crystal	symmetry	case	method	remark	result
Mg2Zn3Se5	R3m	on the lattice of Mg2Zn3S5	r2SCAN+D3(BJ)	-	average high-frequency dielectric constant 5.453; long-wavelength index of refraction (isotropic average) 2.335; birefringence (n_e − n_o) -0.033
Sr2Ca3Bi2O2	P-4m2	-	PBEsol	doubtful	average high-frequency dielectric constant 9.677; long-wavelength index of refraction (isotropic average) 3.111